Calculated properties

According to r2SCAN, tetragonal O2 Si1 (P42/mnm) (rutile-type structure, uniaxial tension along [100], other stresses relaxed) (remark: past the first instability in r2SCAN) has a distance between the Si-O neighbours that the load stretches most (at 12.5% tensile strain) of 1.971 Å, a distance between the Si-O neighbours that the load stretches most (at 15% tensile strain) of 2.014 Å, a distance between the Si-O neighbours that the load stretches most (at 17.5% tensile strain) of 2.060 Å, a distance between the Si-O neighbours that the load stretches most (at 20% tensile strain) of 2.108 Å, a distance between the Si-O neighbours that the load stretches most (at 22.5% tensile strain) of 2.157 Å and a distance between the Si-O neighbours that the load stretches most (at 25% tensile strain) of 2.206 Å.